Simulation summary

the reaction CH* → C* + H* on Ni/Si-terminated NiSi(111) precovered with 7.8 Si per nm², 1.16 nm² cell / RPBE//rev-vdW-DF2 (remark: the surface itself rearranges) / activation barrier from the adsorbed reactant: 2.12 eV / reverse activation barrier from the separately adsorbed products: 1.50 eV
decomposition of surface-bound SiBr$_{2}$ to surface-bound SiBr and bromine adatom on Mo(111) / rev-vdW-DF2 (remark: this method missed its lab check; a reactant or product has no intact minimum; further bonds break past the saddle) / activation barrier from the adsorbed reactant: 0.03 eV / energy of the transition state relative to the gas-phase reactant: -3.68 eV
reaction Si(CH3)2(OCH(CH2N(CH3)2)(CH3))* → dmap* + Si(CH3)2* on Cu(111), dmap: 1-dimethylamino-2-propoxide / optB88-vdW//rev-vdW-DF2 (remark: the same calculation in rev-vdW-DF2 missed its lab check) / activation barrier from the adsorbed reactant: 1.18 eV
reaction Al(N(CH3)2)(iPr-amd)* → Al(N(CH3)2)* + iPr-amd* on Al/Ni-terminated NiAl(110), iPr-amd: N,N'-diisopropylacetamidinate / RPBE//rev-vdW-DF2 (remark: the saddle has no imaginary mode on a rigid slab; DFT didn't follow the whole path) / activation barrier from the adsorbed reactant: 1.68 eV